Calculated properties

We ran r2SCAN+rVV10 on tetragonal Y2RaO2(102) (I4/mmm) and found that its WF is 2.69 eV.
When orthorhombic ZnMg15Se8S8 (Fmm2) is calculated with r2SCANh, the calculated E_gap is 3.93 eV.
We ran the study of a defect in DD-RSH-CAM (with r2SCAN's lattice and size correction) on Ca on Y's site in CaY2O4 (Fd-3m) and found that its DD-RSH-CAM donor ionization energy is 5.61 eV, its DD-RSH-CAM acceptor transition level of the defect relative to the valence band maximum is 2.11 eV and its deepest defect level from the nearest band edge (DD-RSH-CAM) is 2.11 eV.
We ran r2SCAN meta-GGA on cubic Fe7Ti(211) (Im-3m) and found that its surface energy per unit area is 2.52 J m-2.
We ran the study of doping limits (r2SCAN, against HSE06's band edges) on AgZnGaS3 (C2221) and found that its p-type doping limit relative to the valence band maximum is 0.41 eV, its n-type doping limit below the conduction band minimum is 0.74 eV and its max(n-type doping limit below CBM, p-type doping limit above VBM) is 0.74 eV.
When monoclinic NiZrHfP (P2_1/m) is calculated with r2SCAN meta-GGA, the magnetization M is 0.00 μB/atom.
When the aluminum interstitial (Al_i) in cubic Ag3Ge5P6 (I-43m) is calculated with the study of a defect (r2SCAN, against HSE06's band edges), the E_form (mid-gap Fermi level, growth conditions favoring the defect) is 3.14 eV and the formation energy of the interstitial with the Fermi level at midgap, referenced to the pure element is 1.77 eV.
We ran r2SCAN meta-GGA on triclinic In3MnBi12O28 (P1) (remark: the magnetic order is undecided) and found that its magnetization M is 0.05 μB/atom.
We ran the study of doping limits (r2SCAN+rVV10, against HSE06's band edges) on tetragonal Zn2GeTe4 (I-4) and found that its p-type doping limit relative to the valence band maximum is 0.03 eV and its n-type doping limit below the conduction band minimum is -0.01 eV.
When orthorhombic SiNF (Pmn2_1) is calculated with the RPA on parting layers (on PBEsol's orbitals, with r2SCAN+rVV10's spacing and relaxation), the RPA exfoliation energy is 13.7 meV/Å².
When Mg3V2O8 (C2/m) is calculated with r2SCAN meta-GGA, the decomposition energy (negative if stable) is -24 meV per atom.
When the (21-31) surface of Zr4Al3 (P6/mmm) is calculated with r2SCAN meta-GGA, the WF is 3.81 eV.
We ran r2SCAN meta-GGA on a neutral copper vacancy (V_Cu) in monoclinic AlCdCuTe3 (Cm) and found that its vacancy-induced change in total magnetic moment is 0.00 μ_B.
We ran r2SCAN meta-GGA on tetragonal GaCu4Ni15 (P4/mmm) and found that its compression modulus is 205 GPa.
We ran r2SCAN+rVV10 on monoclinic HgAg2GeSeS3(110) (Cm) and found that its surface energy per unit area is 0.43 J m-2.
When trigonal Ga3Sr3SbSi2O14(10-10) (P321) is calculated with r2SCAN meta-GGA, the surface energy per unit area is 1.08 J m-2.